Relaxed structures from a DFT study of these cases:
- a regular Sn-Al bond with added 2 H near the interface of amorphous Al2O3 on SnO(001)
- a regular Sn-Al bond near the interface of amorphous Al2O3 on SnO(001)

They can include metastable forms and reference structures, such as a clean host or a free molecule. Learned potentials proposed many of the starting structures, and made any amorphous part.

A periodic cell (Al50H2O123Sn48), relaxed in r2SCAN+rVV10:
223
Lattice="10.7281 0 0 0 10.7281 0 0 0 28.4067" pbc="T T T"
Sn 9.692 0.182 1.641
Sn 6.88 3.001 1.643
Sn 7.102 8.312 1.6
Sn 4.241 0.343 1.701
Sn 1.518 2.929 1.747
Sn 9.699 5.578 1.743
Sn 4.235 5.65 1.713
Sn 1.736 8.212 1.98
O 8.237 1.574 2.674
O 5.717 7.037 2.745
O 5.735 9.72 2.694
O 0.178 1.514 2.875
O 2.85 1.625 2.922
O 5.548 1.687 2.855
O 2.847 4.281 2.892
O 8.208 4.25 2.868
O 5.543 4.353 2.879
O 0.367 6.874 2.949
O 8.416 6.942 2.903
O 0.366 9.56 2.885
O 8.411 9.636 2.9
O 0.194 4.19 2.999
O 3.046 9.656 2.964
O 3.056 6.958 3.121
Sn 6.983 0.29 3.906
Sn 9.523 2.86 3.984
Sn 4.232 2.988 4.024
Sn 6.961 5.663 3.974
Sn 9.686 8.279 4.047
Sn 4.487 8.365 4.009
Sn 1.585 0.263 4.053
Sn 1.603 5.537 4.134
Sn 4.244 0.337 6.423
Sn 9.615 0.29 6.418
Sn 6.862 3.057 6.413
Sn 9.656 5.649 6.437
Sn 4.287 5.705 6.436
Sn 1.706 8.326 6.44
Sn 7.07 8.421 6.411
Sn 1.488 2.958 6.454
O 8.193 1.684 7.488
O 2.855 4.326 7.531
O 0.36 6.961 7.532
O 5.721 7.091 7.5
O 0.338 9.651 7.513
O 5.69 9.772 7.518
O 0.13 1.599 7.632
O 2.818 1.633 7.586
O 5.502 1.73 7.567
O 8.219 4.365 7.587
O 8.409 7.046 7.576
O 3.013 9.692 7.646
O 0.168 4.277 7.659
O 5.548 4.414 7.652
O 3.048 7.016 7.673
O 8.372 9.737 7.688
Sn 1.557 0.283 8.727
Sn 6.926 0.389 8.704
Sn 4.179 3.024 8.716
Sn 9.518 2.966 8.725
Sn 1.605 5.652 8.73
Sn 6.971 5.754 8.705
Sn 9.751 8.349 8.713
Sn 4.4 8.394 8.709
Sn 1.366 2.968 11.127
Sn 4.337 5.746 11.088
Sn 9.634 5.78 11.131
Sn 1.769 8.441 11.133
Sn 7.056 8.474 11.111
Sn 4.2 0.423 11.159
Sn 6.763 3.182 11.165
Sn 9.497 0.343 11.423
O 2.827 4.346 12.047
O 0.442 7.007 12.143
O 5.798 7.136 12.119
O 2.681 1.659 12.247
O 8.142 4.605 12.226
O 5.313 1.848 12.312
O 7.96 1.793 12.252
O 0.115 4.329 12.326
O 3.148 7.073 12.299
O 8.499 7.378 12.35
O 0.415 9.682 12.287
O 5.937 9.878 12.314
O 3.129 9.751 12.422
O 0.012 1.667 12.451
O 5.48 4.505 12.478
Sn 1.687 5.692 13.304
O 8.721 10.25 13.373
Sn 1.584 0.335 13.529
Sn 4.022 3.146 13.467
Sn 9.423 3.158 13.509
Sn 6.956 5.864 13.492
Sn 4.474 8.418 13.477
Sn 6.682 0.675 13.619
Sn 10.008 8.238 13.596
H 9.189 10.693 14.099
H 9.95 5.836 14.472
O 0.094 3.544 15.796
Al 10.636 5.562 15.908
O 1.741 5.284 16.291
O 3.222 7.926 16.478
O 0.3 7.261 16.709
Al 1.596 3.612 16.806
O 9.19 5.1 16.998
Al 2.062 6.815 17.043
O 2.855 2.57 17.163
Al 9.776 3.449 17.224
O 9.074 9.882 17.327
O 0.739 0.757 17.374
O 8.808 2.061 17.611
Al 4.041 8.893 17.631
O 5.969 3.167 17.709
Al 10.058 8.381 17.654
Al 9.87 0.623 17.929
Al 2.372 1.095 17.889
O 8.492 7.645 17.982
O 5.836 8.53 18
O 3.571 10.536 17.954
Al 7.517 9.33 18.211
O 0.469 3.744 18.271
Al 7.136 2.111 18.397
Al 8.55 5.949 18.407
O 4.535 5.834 18.534
O 6.887 0.365 18.719
O 1.897 6.251 18.755
O 6.938 5.768 18.931
Al 5.911 4.283 19.049
Al 5.721 7.038 19.014
O 3.263 8.434 19.175
O 0.153 8.575 19.237
Al 0.672 5.06 19.484
O 9.742 0.376 19.65
O 2.383 1.067 19.746
O 9.637 5.368 19.662
O 7.289 3.24 19.813
Al 3.419 5.328 19.767
Al 3.205 10.131 19.873
Al 1.752 7.728 19.982
O 7.855 9.251 19.995
O 2.093 4.183 20.282
O 4.772 4.323 20.496
Al 9.721 9.252 20.49
Al 6.612 10.667 20.488
O 5.865 7.546 20.741
O 4.752 10.473 20.687
Al 2.262 2.46 20.844
O 0.714 6.46 20.867
Al 10.14 1.208 21.106
O 3.167 6.522 21.108
O 2.049 9.164 21.119
O 6.427 1.477 21.427
Al 9.587 5.88 21.427
O 9.122 7.661 21.385
O 0.727 2.241 21.615
Al 7.413 3.075 21.589
Al 7.402 8.181 21.572
O 3.725 2.354 21.844
O 9.007 2.334 21.867
O 8.027 5 21.941
O 10.227 10.319 21.877
Al 4.805 0.992 21.963
Al 4.636 7.099 21.957
O 7.044 9.867 22.132
Al 1.658 5.621 22.163
Al 4.499 4.024 22.289
O 0.019 4.772 22.411
O 5.143 5.674 22.803
Al 2.257 8.67 22.781
Al 10.259 3.1 22.964
O 6.186 3.499 23.037
O 2.795 4.484 22.981
O 4.028 8.419 22.975
O 7.043 7.434 23.14
Al 6.888 5.529 23.192
O 1.668 7.047 23.308
O 4.595 0.299 23.559
Al 7.551 10.55 23.641
Al 10.659 10.524 23.587
O 1.529 9.834 23.853
O 10.658 1.524 23.958
O 7.466 1.474 24.178
O 9.106 9.898 24.165
Al 4.849 9.199 24.339
O 9.272 3.618 24.387
Al 6.034 2.559 24.705
O 4.176 2.905 24.683
Al 2.826 4.053 24.714
O 7.273 5.825 24.9
Al 7.074 7.639 24.945
O 6.576 9.61 24.853
Al 1.622 6.679 25.028
Al 3.904 1.058 25.08
O 1.232 3.538 25.271
O 5.276 7.641 25.319
Al 8.543 2.214 25.475
O 3.059 5.665 25.512
O 0.107 5.955 25.522
O 2.256 1.079 25.649
Al 0.644 1.782 25.605
O 3.764 9.852 25.577
Al 10.243 4.258 25.743
Al 1.841 9.985 25.771
O 5.45 1.24 25.911
O 7.127 3.243 25.945
O 1.604 8.169 25.86
O 8.599 8.075 26.045
Al 9.246 9.813 25.951
O 0.116 10.55 25.969
Al 7.208 4.924 26.415
Al 4.468 6.468 26.405
O 8.165 0.378 26.497
O 10.005 2.543 26.497
Al 6.465 10.667 26.455
Al 9.732 6.789 26.698
O 8.923 5.202 26.888
O 5.723 5.501 27.096
Al 4.013 9.279 27.295
O 3.56 7.551 27.523
O 5.636 9.736 27.641
O 2.315 9.783 27.622
Al 1.703 8.08 27.68
O 0.049 7.504 27.883

A periodic cell (Al50H2O123Sn48, charge +2), relaxed in r2SCAN+rVV10:
223
Lattice="10.7281 0 0 0 10.7281 0 0 0 28.4067" pbc="T T T"
Sn 7.088 1.995 1.643
Sn 4.506 4.65 1.642
Sn 9.943 4.775 1.618
Sn 7.125 7.41 1.621
Sn 9.697 10.157 1.638
Sn 1.754 2.066 1.692
Sn 1.797 7.478 1.849
Sn 4.281 10.024 1.877
O 8.542 3.403 2.663
O 5.661 0.614 2.819
O 0.309 0.783 2.806
O 5.884 5.981 2.785
O 3.196 6.059 2.779
O 8.569 6.092 2.751
O 5.693 8.657 2.826
O 0.328 8.842 2.81
O 8.382 8.777 2.83
O 8.332 0.743 2.917
O 5.858 3.294 2.882
O 3.178 3.37 2.886
O 0.488 3.465 2.895
O 0.532 6.156 2.898
O 2.972 0.696 2.955
O 3.011 8.719 3.133
Sn 7.236 4.693 3.901
Sn 4.445 2.024 4.027
Sn 9.767 2.11 3.951
Sn 1.846 4.73 4.008
Sn 4.504 7.291 4.025
Sn 9.773 7.45 3.957
Sn 7.055 10.066 3.991
Sn 1.59 10.153 4.066
Sn 9.908 4.688 6.444
Sn 1.781 1.985 6.466
Sn 7.141 1.953 6.456
Sn 4.543 4.609 6.459
Sn 7.147 7.325 6.452
Sn 1.78 7.351 6.46
Sn 4.379 9.975 6.466
Sn 9.739 10.049 6.463
O 3.046 0.605 7.642
O 5.731 0.575 7.572
O 0.37 0.668 7.591
O 3.195 3.284 7.618
O 8.56 3.327 7.551
O 5.878 5.944 7.637
O 3.191 5.968 7.554
O 8.556 6.009 7.592
O 5.731 8.626 7.601
O 0.362 8.714 7.582
O 8.416 8.688 7.648
O 8.409 0.649 7.69
O 5.878 3.26 7.681
O 0.507 3.351 7.651
O 0.515 6.035 7.664
O 3.054 8.647 7.7
Sn 9.825 1.997 8.737
Sn 7.234 4.632 8.733
Sn 1.865 4.66 8.74
Sn 4.464 7.283 8.741
Sn 9.826 7.357 8.744
Sn 4.468 1.919 8.752
Sn 1.697 10.02 8.751
Sn 7.061 9.996 8.753
Sn 9.947 4.538 11.144
Sn 1.826 1.846 11.211
Sn 4.615 4.506 11.157
Sn 1.854 7.282 11.177
Sn 7.088 7.28 11.171
Sn 9.76 10.05 11.219
Sn 7.169 1.862 11.258
Sn 4.384 9.91 11.294
O 3.229 5.862 12.208
O 8.584 5.936 12.24
O 3.276 3.171 12.312
O 8.623 3.254 12.323
O 0.341 8.65 12.329
O 5.753 0.506 12.407
O 0.378 0.61 12.364
O 0.582 3.275 12.388
O 5.913 5.874 12.371
O 0.558 5.969 12.396
O 5.726 8.554 12.44
O 8.403 8.602 12.421
O 3.063 0.514 12.484
O 8.426 0.568 12.52
O 5.936 3.196 12.476
O 3.041 8.535 12.524
Sn 9.821 7.271 13.231
Sn 1.966 4.534 13.408
Sn 7.274 4.573 13.498
Sn 4.473 7.159 13.513
Sn 4.493 1.87 13.577
Sn 9.876 1.945 13.556
Sn 1.704 9.942 13.617
Sn 7.074 9.928 13.593
H 3.038 6.19 15.512
O 0.004 5.027 15.651
Al 10.052 6.746 15.802
O 2.437 6.23 16.283
O 3.477 8.856 16.398
Al 1.555 4.685 16.617
O 10.693 8.107 16.638
O 8.777 6.013 16.899
Al 9.643 4.471 16.983
O 8.717 3.019 17.241
O 2.721 3.563 17.16
O 0.684 1.625 17.308
O 8.995 0.036 17.429
H 5.285 3.484 17.354
Al 2.857 7.588 17.366
Al 4.048 9.962 17.569
Al 9.787 1.597 17.742
Al 9.913 9.225 17.68
O 3.56 0.838 17.931
Al 2.276 2.044 17.855
O 5.999 3.776 17.934
O 0.342 4.747 18.035
O 8.314 8.511 18.088
O 5.752 9.449 18.091
Al 7.44 10.207 18.287
Al 8.327 6.8 18.407
O 4.196 6.942 18.444
Al 7.521 2.778 18.648
O 1.737 7.088 18.688
O 6.763 1.168 18.771
O 6.673 6.526 18.859
Al 5.576 7.916 18.995
O 2.994 9.365 18.968
Al 5.974 4.949 19.279
O 10.709 9.401 19.28
O 9.24 1.993 19.391
Al 0.505 5.919 19.389
O 9.436 6.151 19.613
O 2.186 1.904 19.705
Al 3.254 6.141 19.754
Al 3.011 0.258 19.852
O 7.322 4.03 19.922
Al 1.607 8.548 19.934
O 7.82 10.106 20.075
O 1.925 4.984 20.187
O 4.633 5.162 20.402
Al 6.423 0.743 20.529
Al 9.566 9.776 20.602
O 4.562 0.549 20.683
O 5.717 8.354 20.721
Al 2.078 3.283 20.825
O 0.551 7.242 20.801
Al 9.904 2.118 20.974
O 3.031 7.37 21.033
O 1.937 9.946 21.088
O 6.23 2.294 21.43
Al 9.374 6.554 21.428
O 8.914 8.335 21.451
O 10.052 0.439 21.622
O 0.54 3.048 21.568
Al 7.207 8.977 21.621
O 3.577 3.167 21.772
Al 7.271 3.822 21.761
Al 4.608 1.77 22.003
O 8.841 3.086 21.974
O 7.815 5.739 21.951
Al 4.478 7.913 21.96
Al 1.448 6.405 22.138
O 6.809 10.653 22.147
Al 4.314 4.804 22.297
O 10.563 5.534 22.382
O 4.958 6.449 22.74
Al 2.105 9.454 22.773
O 2.601 5.25 22.914
Al 10.131 3.845 23.017
O 3.862 9.202 22.99
O 5.981 4.296 23.065
O 6.83 8.194 23.137
Al 6.687 6.301 23.212
O 1.487 7.824 23.254
Al 10.499 0.594 23.409
O 4.365 1.062 23.581
Al 7.356 0.601 23.658
O 1.313 10.6 23.796
O 10.539 2.266 23.924
O 8.967 10.689 24.048
O 7.24 2.265 24.135
O 9.083 4.359 24.381
Al 4.649 9.938 24.416
O 3.967 3.644 24.658
Al 2.616 4.79 24.674
Al 5.819 3.32 24.752
O 6.401 10.362 24.842
O 7.12 6.59 24.895
Al 1.419 7.428 24.979
Al 6.9 8.405 24.956
Al 3.707 1.78 25.136
O 1.025 4.261 25.194
O 5.105 8.362 25.279
O 2.857 6.406 25.428
Al 8.346 2.947 25.481
O 10.639 6.689 25.467
Al 0.454 2.482 25.615
O 2.074 1.81 25.728
Al 10.053 4.994 25.744
O 3.574 10.59 25.663
O 1.397 8.902 25.83
O 5.267 1.996 25.929
Al 9.105 10.571 25.87
Al 1.657 10.71 25.876
O 10.675 0.58 26.013
O 6.95 3.99 25.955
O 8.46 8.842 25.987
Al 4.283 7.176 26.339
O 8.013 1.156 26.368
Al 7.035 5.674 26.409
Al 6.31 0.706 26.465
O 9.825 3.282 26.478
Al 9.562 7.526 26.68
O 8.748 5.944 26.882
O 5.504 6.179 27.017
O 3.388 8.215 27.45
Al 3.861 9.966 27.467
Al 1.564 8.662 27.648
O 5.533 10.421 27.581
O 2.098 10.385 27.716
O 10.631 8.141 27.886

A periodic cell (Al50H2O123Sn48, charge +2), relaxed in r2SCAN+rVV10:
223
Lattice="10.7281 0 0 0 10.7281 0 0 0 28.4067" pbc="T T T"
Sn 9.971 4.712 1.648
Sn 7.111 1.942 1.679
Sn 1.775 2.018 1.722
Sn 4.55 4.601 1.671
Sn 7.154 7.351 1.652
Sn 9.702 10.105 1.672
Sn 1.821 7.43 1.852
Sn 4.294 9.981 1.886
O 8.577 3.342 2.701
O 5.672 0.564 2.845
O 0.322 0.728 2.828
O 5.923 5.931 2.826
O 3.234 6.017 2.788
O 8.607 6.031 2.78
O 5.705 8.609 2.833
O 0.342 8.787 2.823
O 5.892 3.244 2.925
O 3.214 3.326 2.907
O 0.519 3.41 2.936
O 0.571 6.101 2.913
O 8.398 8.714 2.872
O 2.984 0.651 2.987
O 8.344 0.682 2.96
O 3.025 8.671 3.147
Sn 7.272 4.637 3.94
Sn 9.792 2.049 3.988
Sn 1.884 4.687 4.029
Sn 4.527 7.248 4.043
Sn 9.809 7.39 3.982
Sn 7.061 10.006 4.021
Sn 4.466 1.973 4.057
Sn 1.607 10.097 4.087
Sn 1.804 1.921 6.516
Sn 7.162 1.883 6.514
Sn 4.594 4.558 6.513
Sn 9.956 4.597 6.497
Sn 1.839 7.288 6.51
Sn 7.202 7.255 6.505
Sn 4.402 9.927 6.519
Sn 9.76 9.959 6.512
O 5.742 0.521 7.639
O 0.382 0.583 7.624
O 8.597 3.237 7.608
O 3.257 5.92 7.621
O 8.619 5.922 7.641
O 0.402 8.631 7.626
O 5.774 8.573 7.627
O 3.057 0.558 7.705
O 8.419 0.559 7.738
O 3.229 3.237 7.655
O 5.912 3.206 7.743
O 0.542 3.265 7.728
O 0.581 5.949 7.697
O 5.944 5.89 7.698
O 8.458 8.597 7.73
O 3.098 8.599 7.765
Sn 4.488 1.871 8.812
Sn 9.85 1.901 8.79
Sn 1.914 4.594 8.792
Sn 7.286 4.562 8.793
Sn 4.528 7.235 8.797
Sn 9.886 7.264 8.795
Sn 7.084 9.922 8.81
Sn 1.719 9.954 8.801
Sn 9.979 4.402 11.205
Sn 1.965 7.219 11.211
Sn 1.847 1.775 11.284
Sn 4.706 4.471 11.264
Sn 7.179 7.197 11.299
Sn 9.759 9.907 11.28
Sn 7.167 1.778 11.355
Sn 4.429 9.871 11.392
O 0.663 5.846 12.345
O 3.342 5.841 12.313
O 0.418 8.523 12.34
O 0.374 0.482 12.389
O 3.303 3.145 12.371
O 8.65 3.116 12.409
O 8.694 5.794 12.351
O 5.745 0.464 12.538
O 0.61 3.157 12.499
O 6.021 5.823 12.513
O 5.798 8.515 12.495
O 8.419 0.429 12.567
O 3.041 0.472 12.597
O 5.97 3.152 12.59
O 3.099 8.507 12.616
O 8.492 8.453 12.602
Sn 9.963 7.116 13.309
Sn 2.014 4.483 13.436
Sn 9.891 1.81 13.625
Sn 7.348 4.479 13.623
Sn 4.549 7.123 13.644
Sn 1.703 9.859 13.619
Sn 4.504 1.844 13.703
Sn 7.105 9.843 13.697
H 2.061 5.849 15.398
O 10.531 4.637 15.782
Al 10.492 6.543 15.859
H 0.617 8.849 15.892
O 1.656 6.423 16.099
O 10.672 8.389 16.445
O 3.234 8.797 16.412
Al 1.034 3.95 16.925
O 8.964 6.253 16.903
Al 9.333 4.546 17.118
O 0.657 2.166 17.232
Al 2.738 7.383 17.203
O 8.971 0.177 17.308
O 3.543 0.909 17.316
O 2.651 3.799 17.427
O 8.573 3.022 17.472
Al 3.878 9.987 17.483
O 5.814 4.04 17.707
Al 9.82 9.386 17.65
Al 9.768 1.693 17.819
Al 2.478 2.113 17.841
O 8.252 8.656 17.949
O 5.632 9.511 17.994
O 0.02 4.659 18.24
Al 7.332 10.311 18.181
O 4.094 6.948 18.338
Al 6.977 2.954 18.356
Al 8.272 6.971 18.37
O 1.629 7.121 18.616
O 6.691 1.252 18.712
O 6.616 6.667 18.765
Al 5.459 7.994 18.918
O 2.911 9.58 18.983
Al 5.87 5.062 19.096
O 10.665 9.431 19.208
Al 0.407 5.952 19.412
O 9.722 1.396 19.514
O 2.297 1.864 19.648
O 9.352 6.331 19.588
Al 3.189 6.155 19.689
O 7.177 4.066 19.81
Al 1.542 8.584 19.884
O 7.72 10.183 19.974
Al 2.931 0.222 20.112
O 1.864 5.023 20.17
O 4.592 5.254 20.337
Al 6.428 0.791 20.492
Al 9.518 10.031 20.5
O 4.55 0.583 20.699
O 5.658 8.421 20.656
Al 2.104 3.308 20.762
O 0.521 7.284 20.781
O 2.995 7.439 20.932
Al 10.003 2.058 21.059
O 1.831 9.938 21.146
O 8.897 8.48 21.348
O 6.249 2.322 21.401
Al 9.338 6.689 21.392
O 0.625 3.028 21.598
Al 7.27 3.884 21.619
Al 7.184 9.02 21.56
O 3.605 3.214 21.698
O 10.028 0.42 21.798
O 8.872 3.164 21.827
O 7.801 5.812 21.887
Al 4.436 7.953 21.893
Al 4.641 1.833 21.996
Al 1.411 6.411 22.099
O 6.814 10.688 22.111
Al 4.322 4.865 22.202
O 10.522 5.57 22.314
O 4.939 6.504 22.683
Al 2.044 9.433 22.819
O 2.604 5.287 22.85
Al 10.106 3.89 22.973
O 5.978 4.338 22.99
O 3.815 9.221 22.959
O 6.827 8.231 23.09
Al 6.669 6.336 23.157
O 1.45 7.804 23.25
Al 10.452 0.564 23.543
Al 7.338 0.601 23.641
O 4.34 1.094 23.55
O 1.312 10.61 23.844
O 10.446 2.28 23.913
O 7.233 2.275 24.095
O 8.902 10.654 24.108
O 9.051 4.396 24.331
Al 4.617 9.956 24.386
O 3.952 3.661 24.608
Al 2.609 4.811 24.602
Al 5.809 3.345 24.69
O 7.093 6.615 24.849
O 6.36 10.385 24.825
Al 6.876 8.427 24.919
Al 1.394 7.42 24.978
Al 3.683 1.812 25.108
O 0.998 4.29 25.094
O 5.076 8.379 25.242
Al 8.333 2.966 25.431
O 2.839 6.407 25.403
O 10.606 6.709 25.463
Al 0.437 2.531 25.565
O 3.553 10.616 25.641
O 2.045 1.838 25.705
Al 10.012 5.022 25.701
O 1.388 8.903 25.817
O 5.246 2.031 25.889
O 6.934 4.012 25.898
Al 9.049 10.578 25.912
Al 1.637 10.723 25.85
O 10.64 0.583 25.953
O 8.411 8.847 26.021
Al 4.262 7.191 26.308
Al 6.272 0.741 26.444
O 7.977 1.187 26.377
O 9.811 3.317 26.435
Al 7.008 5.693 26.362
Al 9.529 7.537 26.688
O 8.715 5.954 26.856
O 5.484 6.197 26.984
O 3.374 8.231 27.429
Al 3.838 9.985 27.442
Al 1.551 8.669 27.631
O 5.495 10.469 27.574
O 2.075 10.397 27.697
O 10.622 8.144 27.88

A periodic cell (Al50H2O123Sn48, charge +2), relaxed in r2SCAN+rVV10:
223
Lattice="10.7281 0 0 0 10.7281 0 0 0 28.4067" pbc="T T T"
Sn 9.993 4.698 1.644
Sn 7.174 7.33 1.648
Sn 7.133 1.919 1.677
Sn 1.797 1.992 1.717
Sn 4.574 4.569 1.667
Sn 9.72 10.091 1.666
Sn 1.842 7.401 1.837
Sn 4.314 9.949 1.877
O 8.6 3.329 2.698
O 5.691 0.534 2.844
O 0.341 0.71 2.832
O 5.947 5.902 2.822
O 3.258 5.981 2.785
O 8.63 6.017 2.783
O 5.727 8.58 2.836
O 0.362 8.771 2.81
O 5.915 3.215 2.933
O 3.237 3.295 2.907
O 0.541 3.393 2.932
O 0.594 6.083 2.921
O 8.419 8.7 2.867
O 3.003 0.621 2.987
O 8.362 0.67 2.972
O 3.043 8.635 3.149
Sn 7.295 4.615 3.936
Sn 9.814 2.035 3.985
Sn 1.909 4.663 4.022
Sn 4.546 7.218 4.036
Sn 9.834 7.377 3.974
Sn 7.08 9.984 4.017
Sn 4.487 1.94 4.052
Sn 1.628 10.068 4.078
Sn 1.825 1.893 6.504
Sn 7.182 1.855 6.502
Sn 4.616 4.524 6.504
Sn 9.979 4.583 6.487
Sn 7.232 7.226 6.496
Sn 1.871 7.26 6.504
Sn 4.43 9.888 6.511
Sn 9.789 9.942 6.501
O 5.766 0.483 7.636
O 0.405 0.565 7.631
O 8.616 3.22 7.592
O 3.286 5.883 7.625
O 5.806 8.537 7.626
O 0.435 8.614 7.612
O 3.08 0.521 7.694
O 8.443 0.543 7.737
O 0.56 3.248 7.715
O 3.249 3.201 7.652
O 5.93 3.17 7.741
O 0.611 5.933 7.701
O 5.973 5.854 7.691
O 8.648 5.903 7.652
O 8.491 8.578 7.719
O 3.13 8.561 7.772
Sn 4.509 1.835 8.799
Sn 9.87 1.889 8.776
Sn 7.309 4.531 8.784
Sn 1.937 4.565 8.786
Sn 4.561 7.197 8.793
Sn 9.918 7.249 8.786
Sn 1.748 9.925 8.792
Sn 7.113 9.893 8.798
Sn 1.891 1.779 11.233
Sn 10.013 4.408 11.189
Sn 2.015 7.167 11.239
Sn 9.8 9.862 11.224
Sn 7.166 1.752 11.305
Sn 4.72 4.434 11.287
Sn 7.211 7.146 11.301
Sn 4.471 9.807 11.357
O 0.401 0.466 12.336
O 8.653 3.1 12.333
O 0.467 8.51 12.315
O 0.623 3.149 12.435
O 3.322 3.096 12.381
O 0.705 5.84 12.409
O 3.373 5.787 12.392
O 8.741 5.777 12.4
O 3.076 0.433 12.524
O 5.777 0.406 12.502
O 8.454 0.419 12.523
O 6.059 5.768 12.528
O 5.846 8.46 12.485
O 5.979 3.089 12.59
O 8.544 8.444 12.569
O 3.15 8.468 12.624
Sn 10.008 7.118 13.305
Sn 9.897 1.762 13.498
Sn 2.043 4.437 13.491
Sn 7.371 4.42 13.622
Sn 1.749 9.853 13.576
Sn 4.522 1.771 13.673
Sn 4.593 7.096 13.678
Sn 7.143 9.814 13.666
H 10.403 3.368 15.212
O 10.52 4.209 15.71
Al 10.528 6.943 15.905
H 0.741 9.149 15.968
O 1.485 6.326 16.21
O 0.005 8.677 16.429
O 3.113 8.796 16.404
Al 1.385 4.55 16.625
O 9.143 6.228 16.861
O 2.642 3.595 17.182
Al 9.509 4.495 17.179
Al 2.658 7.354 17.201
O 8.811 0.206 17.345
O 0.549 1.708 17.33
Al 3.825 9.895 17.539
O 8.617 3.073 17.61
O 5.82 4.066 17.701
Al 9.791 9.505 17.692
O 3.373 0.791 17.859
Al 9.688 1.639 17.94
Al 2.18 2.074 17.865
O 8.288 8.623 17.895
O 5.602 9.47 17.942
O 0.263 4.755 18.079
Al 7.259 10.308 18.177
O 4.069 6.894 18.304
Al 8.305 6.945 18.327
Al 6.961 2.979 18.388
O 6.641 1.273 18.708
O 6.631 6.675 18.72
O 1.62 7.157 18.656
Al 5.428 7.969 18.91
Al 5.853 5.085 19.094
O 3.003 9.378 19.054
O 10.642 9.487 19.226
Al 0.435 5.968 19.401
O 9.363 6.242 19.546
O 9.555 1.316 19.643
O 2.16 1.961 19.707
Al 3.181 6.188 19.726
O 7.133 4.083 19.837
Al 2.969 0.301 19.854
Al 1.528 8.62 19.912
O 7.635 10.148 19.95
O 1.861 5.038 20.166
O 4.593 5.295 20.354
Al 6.385 0.813 20.487
Al 9.478 10.114 20.504
O 5.622 8.394 20.644
O 4.524 0.619 20.656
Al 2.058 3.345 20.821
O 0.477 7.308 20.772
O 2.948 7.418 21.002
Al 9.969 2.054 21.143
O 1.85 10.024 21.072
O 8.87 8.496 21.303
O 6.21 2.336 21.422
Al 9.333 6.711 21.369
Al 7.156 9.027 21.527
O 0.561 3.095 21.641
Al 7.231 3.897 21.636
O 3.578 3.253 21.726
O 10.025 0.419 21.87
O 8.83 3.187 21.86
O 7.789 5.846 21.877
Al 4.412 7.971 21.909
Al 4.584 1.84 21.972
Al 1.401 6.479 22.105
O 6.81 10.707 22.095
Al 4.303 4.893 22.228
O 10.508 5.622 22.333
O 4.921 6.529 22.715
Al 2.041 9.53 22.749
O 2.571 5.324 22.86
O 3.803 9.262 22.947
Al 10.078 3.942 22.976
O 5.969 4.371 23.003
O 6.808 8.264 23.078
Al 6.663 6.369 23.152
O 1.427 7.894 23.228
O 4.312 1.123 23.546
Al 7.317 0.633 23.626
Al 10.438 0.585 23.616
O 1.327 10.663 23.843
O 10.406 2.318 23.936
O 7.219 2.302 24.107
O 8.865 10.676 24.127
O 9.035 4.442 24.343
Al 4.595 9.999 24.372
O 3.932 3.707 24.609
Al 2.587 4.858 24.607
Al 5.795 3.38 24.69
O 7.086 6.656 24.846
O 6.337 10.426 24.821
Al 1.373 7.483 24.947
Al 6.859 8.466 24.907
Al 3.661 1.857 25.098
O 0.985 4.332 25.117
O 5.06 8.421 25.238
Al 8.323 3.004 25.429
O 2.815 6.463 25.389
O 10.595 6.755 25.458
Al 0.424 2.584 25.568
O 3.537 10.652 25.64
O 2.025 1.876 25.713
Al 10 5.067 25.708
Al 1.627 0.031 25.832
O 1.36 8.947 25.816
O 10.618 0.6 25.918
O 5.223 2.071 25.885
O 6.92 4.048 25.901
Al 9.014 10.61 25.922
O 8.389 8.88 26.038
Al 4.245 7.228 26.293
Al 6.25 0.78 26.434
O 7.957 1.221 26.4
O 9.796 3.356 26.447
Al 6.996 5.732 26.356
Al 9.52 7.575 26.689
O 8.704 5.994 26.861
O 5.467 6.236 26.976
O 3.356 8.266 27.42
Al 3.821 10.02 27.42
Al 1.538 8.704 27.613
O 5.469 10.523 27.581
O 2.062 10.431 27.698
O 10.617 8.167 27.893
